Calculated properties

## F$_2$HTl [R$\bar{3}$m], -1% uniaxial strain along [0001]
HSE06 results
theoretical smallest direct gap: 5.585 eV

## Au$_2$CuIn [P4/mmm]
r2SCAN results
resistivity times mean free path, ρλ (in the basal plane): 9.227 10⁻¹⁶ Ω m²
resistivity times mean free path, ρλ (along c): 8.675 10⁻¹⁶ Ω m²

## hcp aluminum [P6$_3$/mmc], -0.8% uniaxial strain along [0001]
MS2 results
density of states within about 0.2 eV of the Fermi level: 0.406 states/eV per atom
mean Fermi velocity: 15.27 10⁵ m/s
energy relative to the unstrained cell: 0.305 meV/atom
uniaxial stress, positive in tension: -1.040 GPa

## TiSe$_3$ (titanium triselenide) [P2$_1$/m]
LDA results
density of states within about 0.4 eV of the Fermi level: 0.220 states/eV per atom

## MoN$_3$Sc [Ama2], +4.5% biaxial strain in the (100) plane, other dimensions held
PBEsol results
remark: without LO-TO splitting
top optical phonon: 871 cm⁻¹

## RuCoPbO6 [P312], at 8 GPa
PBEsol results
remark: doubtful
lowest optical phonon at the zone centre (negative if imaginary): 52.96 cm⁻¹

## Hf$_2$N$_4$Zr$_3$ [P$\bar{3}$m1]
vdW-DF-cx results
density of states within about 0.2 eV of the Fermi level: 0.503 states/eV per atom

## ZrNi2Sn [P63/mmc]
SCAN results
energy of formation: -0.60 eV per atom

## Pd2B [Pnnm], -3.6% biaxial strain in the (100) plane
PBEsol results
density of states within about 0.2 eV of the Fermi level: 0.258 states/eV per atom
energy relative to the unstrained cell: 17.55 meV/atom
mean in-plane stress, positive in tension: -6.501 GPa

## Ag$_2$IrTi [P4/mmm]
r2SCAN results
Drude plasma energy (along c): 2.939 eV
resistivity times mean free path, ρλ (mean over directions): 13.56 10⁻¹⁶ Ω m²
resistivity times mean free path, ρλ (in the basal plane): 11.36 10⁻¹⁶ Ω m²
resistivity times mean free path, ρλ (along c): 22.14 10⁻¹⁶ Ω m²

## K$_3$O$_2$Rb [P$\bar{4}$m2]
PBEsol results
hole mass (harmonic mean over directions): 3.303 m_e
shear modulus (Hill average): 12.01 GPa
Young's modulus (Hill average): 31.77 GPa
elastic constant C11: 45.89 GPa
elastic constant C12: 31.99 GPa

## alpha-As2Te3 [C2/m], +2% biaxial strain in the (001) plane
LDA results
lowest optical phonon at the zone centre (negative if imaginary): 47.21 cm⁻¹

## CuNiRuTa [Pmmm]
HISS results
volume: 13.0 Å³ per atom

## F$_3$K$_3$O$_3$W [R3]
HSE06+BSE results
binding energy of the lowest direct exciton: 3.423 eV
energy of the lowest bright exciton: 4.243 eV
refractive index at 589 nm with excitons: 1.666

## BaCo$_2$Si$_2$ [I4/mmm]
SevenNet-l3i5 (machine-learned potential) results
energy of formation: -0.49 eV per atom

## Al$_2$GaN$_3$ [I$\bar{4}$m2], -2% biaxial strain in the (001) plane
LDA results
energy relative to the unstrained cell: 7.857 meV/atom
mean in-plane stress, positive in tension: -6.159 GPa